Calculated properties

RbO₂ (rubidium superoxide), (100)-oriented film, about 10 Å thick by PBEsol+D3(BJ) => DOS within ~0.2 eV of E_F 1.961 states/eV per atom
ZnRhFeTa (F-43m) by rMS-RPBEl => DOS within ~0.2 eV of E_F 0.129 states/eV per atom